Computed values

Crystal & Symmetry & System & Theory & Atomic volume [Å³ per atom] \\
\hline
RuRh2Ni3Al6 & Pmm2 & - & SevenNet-0 (machine-learned potential) & 12.9 \\
YMn3Nb3Ge6 & P6mm & +0.8% biaxial strain in the (0001) plane & MACE-MPA-0 (machine-learned potential) & 17.5 \\
K2MgF4 & I4/mmm & - & PBE+U & 15.4 \\
Mo-Rh-Co-Al compound Mo$_{2}$RhCoAl$_{4}$ & R$\bar{3}$m & 12 GPa & PBE & 13.2 \\